Simulation summary

| compound | case | method | remark | result |
|---|---|---|---|---|
| clean (110) surface of InP following HF adsorption to a coverage of 6.1 molecules/nm² | surface area of 1.47 nm² per cell | r²SCAN+rVV10 | - | mean Bader charge (added F bonded to 1 H and 1 In) -0.77 e; mean F-In bond length (added F bonded to 1 H and 1 In) 2.192 Å; mean F-H bond length (added F bonded to 1 H and 1 In) 1.132 Å |
| initially bare α-quartz SiO2(0001), closed by siloxane bridges, after replacing 0.7 O per nm² by 2 F each | 1.44 nm² cell | r²SCAN+rVV10 | - | mean Bader charge (added F bonded to 1 Si) -0.87 e; mean F-Si bond length (added F bonded to 1 Si) 1.569 Å |
| AlN(10-10), with one OH on each top Al and one H on each top N, after adsorbing 8.6 HF per nm² | surface area of 0.93 nm² per cell | r²SCAN+rVV10 | a rebuilt layer, which a real surface needn't reach; the starting surface has a lower form | mean Bader charge (added F bonded to 2 Al) -0.91 e; mean F-Al bond length (added F bonded to 2 Al) 1.970 Å |
| HBr-modified wurtzite ZnO(10-10) (0.7 molecules/nm² adsorbed on the clean surface) | surface area of 1.34 nm² per cell | r²SCAN+rVV10 | - | mean Bader charge (added Br bonded to 2 Zn) -0.56 e; mean Br-Zn bond length (added Br bonded to 2 Zn) 2.509 Å |
| anatase TiO2(001) with 4.7 terminal OH nm⁻², after F substitution of 3.1 OH nm⁻² | surface area of 1.28 nm² per cell | r²SCAN+rVV10 | a rebuilt layer, which a real surface needn't reach | mean Bader charge (added F bonded to 1 Ti) -0.63 e; mean F-Ti bond length (added F bonded to 1 Ti) 1.774 Å |
| bare Cu(110) following sulfur adsorption, 11.2 × 10¹⁴ cm⁻² S added | surface area of 0.72 nm² per cell | r²SCAN+rVV10 | a rebuilt layer, which a real surface needn't reach | mean Bader charge (added S bonded to 4 Cu) -0.68 e; mean S-Cu bond length (added S bonded to 4 Cu) 2.261 Å |
| HCl/In2O3(111) (bixbyite phase, coverage 6.8 nm⁻², clean starting surface) | surface area of 1.78 nm² per cell | r²SCAN+rVV10 | a rebuilt layer, which a real surface needn't reach | mean Bader charge (added H bonded to 1 O) 0.61 e; mean H-O bond length (added H bonded to 1 O) 0.980 Å |
| initially bare Si(100), with buckled dimers (p(2×2)), after adsorbing 6.8 H per nm² | 1.18 nm² cell | r²SCAN+rVV10 | - | mean Bader charge (added H bonded to 1 Si) -0.67 e; mean H-Si bond length (added H bonded to 1 Si) 1.493 Å |
| hydroxylated (0001) surface of α-Al2O3, carrying 15.3 bridging OH per nm², with 2.9 HF per nm² adsorbed | surface area of 1.37 nm² per cell | r²SCAN+rVV10 | a rebuilt layer, which a real surface needn't reach | mean Bader charge (added F bonded to 2 Al) -0.91 e; mean F-Al bond length (added F bonded to 2 Al) 1.849 Å |
| initially bare amorphous HfO2, after replacing 2.5 O per nm² by S | 1.20 nm² cell | r²SCAN+rVV10 | a rebuilt layer, which a real surface needn't reach; one patch of a glass that a learned potential made | mean Bader charge (added S bonded to 3 Hf) -1.23 e; mean S-Hf bond length (added S bonded to 3 Hf) 2.637 Å |
| bare Pd(111) following hydrogen adsorption, 22.9 × 10¹⁴ cm⁻² H added | surface area of 0.79 nm² per cell | r²SCAN+rVV10 | its electronic state is in doubt; r2SCAN+rVV10's magnetism here may be an artefact | mean Bader charge (added H bonded to 3 Pd, in an fcc hollow) -0.08 e; mean H-Pd bond length (added H bonded to 3 Pd, in an fcc hollow) 1.793 Å |
| a-InGaZnO4 with surface OH (rearranged structure) after OH → Br exchange at 0.9 sites/nm² | surface area of 1.16 nm² per cell | r²SCAN+rVV10 | one patch of a glass that a learned potential made | mean Bader charge (added Br bonded to 1 In) -0.61 e; mean Br-In bond length (added Br bonded to 1 In) 2.556 Å |